Calculated properties

| Compound | System | Theory | Remark | Energy cost of removal at the easiest site found, with any ligands abstracted from the surface [eV] |
|---|---|---|---|---|
| initially bare 4H-SiC(11-20) after adsorption of 14.9 Cl per nm² | removal of one surface atom as CCl4(g), 1.07 nm² slab cell | HSE06//r²SCAN+rVV10 | not checked against measurements; a rebuilt layer, which a real surface needn't reach; an upper bound | 6.22 |
| Br adsorbed on clean Si(111)-2×2 (adatom and rest-atom structure), 7.8 atoms/nm² | removal of one surface atom as SiBr(g), 1.53 nm² slab cell | rev-vdW-DF2//r²SCAN+rVV10 | not checked against measurements; a rebuilt layer, which a real surface needn't reach; an upper bound | 4.22 |
| Ge(111) bearing one H per top Ge atom, following adsorption of 9.6 H per nm² | removal of one surface atom as GeH2(g), 1.25 nm² slab cell | r²SCAN+rVV10 | not checked against measurements; a rebuilt layer, which a real surface needn't reach; an upper bound | 2.29 |
| initially bare GaAs(110), after adsorbing 0.7 O per nm² | removal of one surface atom as Ga(g), 1.35 nm² cell | r²SCAN+rVV10 | not checked against measurements; a rebuilt layer, which a real surface needn't reach; an upper bound | 5.05 |
| initially bare tetragonal SrTiO3(001), SrO-ended, after replacing 9.9 O per nm² by 2 F each | removal of one surface atom as TiF4(g), 1.21 nm² cell | rev-vdW-DF2//r²SCAN+rVV10 | not checked against measurements; a rebuilt layer, which a real surface needn't reach; an upper bound | 4.76 |
| GaN(0001) with 0.75 ML F (relative to top-layer Ga) and 5.7 HF nm⁻² adsorbed | removal of one surface atom as NH3(g), 1.05 nm² slab cell | rev-vdW-DF2//r²SCAN+rVV10 | not checked against measurements; a rebuilt layer, which a real surface needn't reach; an upper bound; the polar slab has an unscreened field | 0.94 |
| Si0.5Ge0.5(100) p(2×2) buckled-dimer surface with 3.3 H atoms nm⁻² adsorbed on the initially clean surface | removal of one surface atom as SiH4(g), 1.23 nm² slab cell | r²SCAN+rVV10 | not checked against measurements; an upper bound; one random arrangement of the alloy | 4.74 |
| fluorinated anatase TiO2(101), with 5.2 terminal F and 5.2 bridging F per nm², after adsorbing 1.7 HF per nm² | removal of one surface atom as TiF4(g), 1.16 nm² slab cell | HSE06//r²SCAN+rVV10 | not checked against measurements; a rebuilt layer, which a real surface needn't reach; an upper bound | 1.01 |
| F/Nb(110) with 6.5 F atoms nm⁻² adsorbed on the originally clean surface | removal of one surface atom as Nb(g), 0.92 nm² slab cell | RPBE//r²SCAN+rVV10 | not checked against measurements; an upper bound | 7.35 |
| initially bare NiSi(010), in the setting Pnma, whose b is the shortest axis, after adsorbing 3.5 S per nm² | removal of one surface atom as Ni(g), 1.13 nm² cell | rev-vdW-DF2//r²SCAN+rVV10 | not checked against measurements; a rebuilt layer, which a real surface needn't reach; an upper bound; the starting surface has a lower form | 6.13 |
| initially bare hexagonal La2O3(0001), after adsorbing 5.8 HBr per nm² | removal of one surface atom as H2O(g), 1.20 nm² cell | r²SCAN+rVV10 | not checked against measurements; a rebuilt layer, which a real surface needn't reach; an upper bound | 1.16 |
| cubic TaN(100) + 15.6 O/nm² (adsorbed on the bare surface) | removal of one surface atom as NO(g), 0.77 nm² slab cell | r²SCAN+rVV10 | not checked against measurements; a rebuilt layer, which a real surface needn't reach; an upper bound; r2SCAN+rVV10's magnetism here may be an artefact; the slab may be too thin; the starting surface has a lower form | 7.54 |
| initially clean β-Si3N4(10-10) surface after adsorption of 4.5 HBr molecules per nm² | removal of one surface atom as NH3(g), 1.32 nm² slab cell | rev-vdW-DF2//r²SCAN+rVV10 | not checked against measurements; a rebuilt layer, which a real surface needn't reach; an upper bound | 6.47 |
| initially clean amorphous InGaZnO4 with 7.7 O atoms per nm² each replaced by 2 Cl | removal of one surface atom as InCl3(g), 1.16 nm² slab cell | HSE06//r²SCAN+rVV10 | not checked against measurements; a rebuilt layer, which a real surface needn't reach; an upper bound; one patch of a glass that a learned potential made | 1.21 |
| diamond(111), with one H on each top C atom, after adsorbing 13.7 H per nm² | removal of one surface atom as CH4(g), 0.88 nm² slab cell | HSE06//r²SCAN+rVV10 | not checked against measurements; a rebuilt layer, which a real surface needn't reach; an upper bound | 4.20 |
| Cl/Ir(100) with 13.6 Cl atoms nm⁻² adsorbed on the originally clean surface | removal of one surface atom as IrCl(g), 1.18 nm² slab cell | r²SCAN+rVV10 | not checked against measurements; a rebuilt layer, which a real surface needn't reach; an upper bound | 5.98 |